With GW (G₀W₀@HSE06), we obtain for Li2TiF6 [P42/mnm] (at 6 GPa) a computed band gap of 9.60 eV.
Calculations on Mn3CoNi12 [No. 123] with DFT-r2SCAN yield a density of states within about 0.4 eV of the Fermi level of 0.704 states/eV per atom, a spin polarisation near the Fermi level of -51.95 % and a largest spin moment on one atom of 3.646 μB.
With WC, we obtain for a sheet of CdBr2 (+1% uniaxial strain in its plane, at right angles to a shortest lattice vector) a computed band gap of 3.20 eV.
Calculations on Hf3ZrBi2P2 [No. 156] with PET-OMat-S (machine-learned potential) yield a lowest optical phonon at the zone centre (negative if imaginary) of 62.13 cm⁻¹.
With vdW-DF-cx, we obtain for Mg2HgZnS4 [No. 160] a hole mass (harmonic mean over directions) of 0.401 m_e.
Calculations on In2STe2 [No. 12] with mBEEF (remark: doubtful: it includes the strain energy of another functional's geometry) yield an energy of formation of -0.45 eV/atom.
With DD-RSH-CAM, we obtain for C6HBr2N3O6 [No. 5] a computed smallest direct gap of 5.170 eV.
With DD-RSH-CAM, we obtain for Ga4P3Bi [No. 121] a computed band gap of 1.03 eV.
Calculations on L12 VCo3 (+2.4% biaxial strain in (001), no Poisson relaxation) with DFT (LDA) yield a density of states within about 0.2 eV of the Fermi level of 0.935 states/eV per atom, a mean Fermi velocity of 2.658 10⁵ m/s, an energy relative to the unstrained cell of 22.88 meV/atom and a mean in-plane stress, positive in tension of 14.49 GPa.
Calculations on HfZrPt2AlBi [No. 82] (+1% [001] uniaxial strain) with DFT-r2SCAN yield a lattice constant a of 6.326 Å, a lattice constant c of 12.79 Å, a density of 11.63 g/cm³, a mean distance to the nearest neighbour of 2.672 Å, a shortest distance from Bi to its first shell of neighbours of 2.817 Å and a longest distance from Bi to its first shell of neighbours of 3.262 Å.
With PET-MAD-S 1.6 (machine-learned potential), we obtain for CuInSeS [No. 81] a shear modulus (Hill average) of 22.15 GPa, a Young's modulus (Hill average) of 59.49 GPa, an elastic constant C11 of 78.66 GPa, an elastic constant C12 of 54.34 GPa, an elastic constant C13 of 55.48 GPa and an elastic constant C33 of 80.46 GPa.
Calculations on SiSn [Cm] (-1.5% biaxial strain in the (001) plane) with WC yield a computed band gap of 0.00 eV.